a crystal of GaAs with beryllium doping of 10^19.2 per cm³, thermally annealed at 375 °C following 1000 °C growth at anion share 0 under hydrogen at 10^−1.5 bar was studied in VASP (PBEsol with hybrid band edges), where its log₁₀(p/cm⁻³) equals 19.20, its log10(compensating charge concentration [cm^-3]) equals 15.94, its log10 of the solubility limit in cm⁻³ equals 19.70 and its thermodynamic supersaturation equals -0.257 eV.
the HO–Si–NH–Si(O)–CH3 dimer configuration (strain = +0.5%) was studied in PBE, where its energy cost of strain and steric crowding equals 0.58 eV per dimer and its ionization potential (IP) equals 4.25 eV.
Si2(CN2)N2 [Aea2] (compare: mixture) was studied in RPBE, where its RPBE equilibrium volume equals 13.79 A^3/atom and its RPBE formation energy equals -0.510 eV per atom.
Within r²SCAN, ScZrNi2Pb2 [R3m] is found to have a volumetric mass density of 9.26 g cm⁻³, an E_hull (compound itself excluded from the hull) of -11 meV per atom, a cohesive energy of 4.58 eV per atom and a Fermi-level density of states of 0.53 per eV per atom.
Within r²SCAN, Ti2Ge3Se [Cmcm] is found to have a formation energy per atom of -0.6 eV per atom.
Within r²SCAN, KGe2N3 [Cmc2_1] is found to have an ionisation energy of a hydrogen-like donor of 40.01 meV, an effective donor Bohr radius a_D of 18.1 angstrom and a total (electronic + ionic) dielectric constant ε_0 for screening of a point charge of 9.9.
Within PBE, La2ScMg [Fm-3m] is found to have a formation energy per atom of 0.0 eV per atom.
Cs3Rh4Zn2As6 [I4/mmm] was studied in r2SCAN+rVV10, where its volumetric mass density equals 6.43 g cm⁻³, its E_hull (compound itself excluded from the hull) equals 0 meV per atom, its cohesive energy equals 3.80 eV per atom and its Fermi-level density of states equals 0.23 per eV per atom.
K3ScAs2 [Ibam] was studied in r2SCAN+rVV10, where its average volume per atom equals 33 A^3/atom.
α-lanthanum was studied in PBE, where its magnetic moment equals 0.0 μB/atom.
Mg-doped InP (2×10¹⁶ cm⁻³) under +0.6% strain was studied in VASP (r2SCAN), where its binding energy E_b equals 31.6 meV, its r.m.s. radius equals 3.12 nm and its temperature at which carriers freeze out equals 99.2 K.
Within our DFT code (PBEsol), Al2O3: α-Al2O3 with 1 O and 4 H added, in charge state +2, structure 56d181 is found to have a ΔE vs. initial structure of 0.02 eV.
a (1 0 0)-oriented Sr2ZrO4 surface [Cmce] was studied in r2SCAN+rVV10, where its surface formation energy equals 1.2 J/m².
Within r2SCAN+D4, sulvanite Cu3NbTe4 [P-43m] is found to have a computed band gap of 1.1 eV.
Li2PbZnO4 [I-4] was studied in QSGW with the vertex, where its vertex-corrected QSGW band gap equals 3.76 eV and its smallest direct gap in vertex-corrected quasiparticle self-consistent GW equals 3.76 eV.
Within r²SCAN, Rh2TiSn [I4/mmm] is found to have a surface energy for the energetically favored orientation and termination of 1.26 J/m² and a Φ (lowest-energy face, lowest-energy termination) of 4.52 eV.